DFT results

Q: What does r2SCAN+D3(BJ) give for substitutional phosphorus on the selenium site (site 3 of 7) in Ga₅Al₃Se₇S (P3m1, no. 156) (3.57% P-doped)?
A: The lattice constant a is 3.734 angstrom, the unit-cell parameter c is 31.98 angstrom, the mean dopant–neighbour distance over the 3 closest atoms is 2.313 angstrom and the relative change in volume per atom is -0.484 %.

Q: What does WC give for a (110)-oriented surface of MnRu₅Ga₄ (P4/mmm, no. 123) (d_slab = 8.4 Å) (remark: doubtful: it includes the strain energy of another functional's geometry)?
A: The surface formation energy is 2.18 J m⁻².